DFT results

formula	symmetry	case	method	remark	result
CuAu-I ordered In0.5Ga0.5As	No. 115	complex formed by a Ga monovacancy and S substituting for As, In and Ga in alternate (001) planes (the real alloy is mostly random), charge -2, atom: S with 1 Ga at 2.35 Å and 2 In at 2.56 Å, part of the defect	PBEsol ΔSCF on r2SCAN geometries	such values missed their lab check, which had only other elements; one k-point can split like atoms by about 0.3 eV	core-level S 2p binding-energy shift (relative to S on As's site at charge +1) -1.09 eV
monoclinic hafnium(IV) oxide	-	complex formed by S substituting for O and S substituting for O, charge 0, on the O site with 3 Hf at 2.04 to 2.14 Å, atom: S with 6 Hf at 2.42 to 3.24 Å, 7 O at 2.64 to 2.92 Å and 1 S at 2.92 Å, part of the defect	PBEsol ΔSCF on r2SCAN geometries	such values missed their lab check, which had only other elements	core-level S 2p binding-energy shift (relative to S on O's site at charge 0) -0.07 eV
aluminium nitride	-	complex formed by S substituting for N and Li substituting for Al, charge -1, atom: S with 1 Li at 2.18 Å and 3 Al at 2.18 to 2.21 Å, part of the defect	r2SCAN ΔSCF	such values missed their lab check, which had only other elements	core-level S 2p binding-energy shift (relative to S on N's site at charge +1) -1.63 eV; initial-state part of the S 2p shift (relative to S on N's site at charge +1) -1.64 eV; final-state (screening) part of the S 2p shift (relative to S on N's site at charge +1) 0.01 eV
zinc blende ZnS	-	complex formed by an interstitial H atom and Na substituting for Zn, charge 0, atom: S with 1 H at 1.35 Å and 3 Zn at 2.40 Å, 1.4 Å from the defect	HSE06 ΔSCF on r2SCAN geometries	such values missed their lab check, which had only other elements	core-level S 2p binding-energy shift (relative to the perfect crystal) 1.30 eV
diamond-cubic Ge	Fd-3m	S on Ge's site next to a vacancy of Ge, at the measured lattice, charge 0, atom: S with 3 Ge at 2.42 Å, part of the defect	HSE06 ΔSCF on r2SCAN geometries	such values missed their lab check, which had only other elements; the ground state's spin is unsure; one k-point can split like atoms by about 0.3 eV	core-level S 2p binding-energy shift (relative to S on Ge's site at charge 0) 0.33 eV